Formula  Space group  Case  Theory  Remark  Energy of formation [eV]
In4PAs3  Pm  neutral P-on-As antisite (site 3 of 3), 32-atom cell, from the pure elements  r²SCAN  -  0.04
cubic V-W compound V3W  Fm-3m, no. 225  neutral W vacancy, 32-atom cell, W-rich  r²SCAN  -  3.38
PdNiIn4  Fmmm  neutral Pd vacancy, 24-atom cell, from the pure elements  HSE  doubtful: it includes the strain energy of another functional's geometry  1.53
NbNi7  P-6m2  neutral Ni vacancy (site 1 of 3), 24-atom cell, Nb-rich  r²SCAN  -  1.65
tetragonal Cr-Fe-Pt compound Cr2FePt9  P4/mmm, no. 123  neutral Pt antisite on the Cr site, 48-atom cell, from the pure elements  GGA-PBEsol  -  0.91
rhombohedral Al5AsGa3P7  R3m, no. 160  neutral Ga vacancy (site 2 of 3), 48-atom cell, from the pure elements  HSE  doubtful: it includes the strain energy of another functional's geometry  5.70
monoclinic niobium vanadium molybdenum silicide NbVMo8Si6  C2, no. 5  neutral Nb antisite on the Mo site, 32-atom cell, from the pure elements  r2SCAN+SOC  doubtful: it includes the strain energy of another functional's geometry  -0.49
tetragonal cesium cadmium phosphide CsCd4P3  P4/mmm, no. 123  neutral H interstitial, 32-atom cell, from the pure elements  LDA  doubtful: it includes the strain energy of another functional's geometry  0.15
monoclinic Ge2SSe  Cm, no. 8  neutral Se vacancy (site 2 of 4), 48-atom cell, from the pure elements  r²SCAN  doubtful: it relaxed to a cell whose proportions differ from the given one's by over 8%  2.56
tetragonal Ca-Zn-Ga-Sn compound Ca2Zn3Ga4Sn  P-4m2, no. 115  neutral Zn vacancy (8-fold site), 30-atom cell, from the pure elements  r²SCAN  -  0.38
monoclinic tungsten nickel silicide W9NiSi6  C2, no. 5  neutral Si antisite on the W site (15-fold site), 32-atom cell, from the pure elements  PET-OMat-S (machine-learned potential)  -  0.99
triclinic AsI5Pb4  P-1, no. 2  neutral As self-interstitial, 30-atom cell, from the pure elements  r2SCAN+rVV10  doubtful  1.37
tetragonal Ti-Pt-Al compound TiPt2Al  P4/mmm, no. 123  neutral Al vacancy, 32-atom cell, from the pure elements  MACE-MPA-0 (machine-learned potential)  -  1.64
La2Zn5Al3  P-4m2  neutral Al vacancy (4-fold site), 40-atom cell, from the pure elements  LDA  doubtful: it includes the strain energy of another functional's geometry  1.63
tetragonal zirconium lead oxide Zr6Pb2O  P4/mnc, no. 128  neutral Zr vacancy (site 1 of 2), 36-atom cell, from the pure elements  BEEF-vdW  doubtful: it includes the strain energy of another functional's geometry  1.28
rhombohedral In2SeTe  R-3m, no. 166  neutral Te vacancy, 28-atom cell, from the pure elements  rVV10  doubtful: it includes the strain energy of another functional's geometry  0.73